| formula | system | functional | remark | net s spin on the atom (in its PAW sphere) [electrons] | net p spin on the atom (in its PAW sphere) [electrons] | net d spin on the atom (in its PAW sphere) [electrons] |
|---|---|---|---|---|---|---|
| amorphous InGaZnO4 of low density (5.53 g/cm³) | Zn atom (neighbours O at 1.80, 1.82 and 2.12 Å; nearest metal Zn at 2.80 Å; 2.61 Å from the defect) at an O vacancy (charge +1; the missing O was bonded to 2 Ga and 2 Zn; nearest metals Zn at 1.8 Å, Ga at 2.1 Å, Ga at 2.4 Å, Zn at 2.6 Å and Ga at 3.1 Å) | HSE06 on r2SCAN geometries | a learned potential made the glass; this form is never the stable one in HSE06 | -0.001 | -0.001 | 0.003 |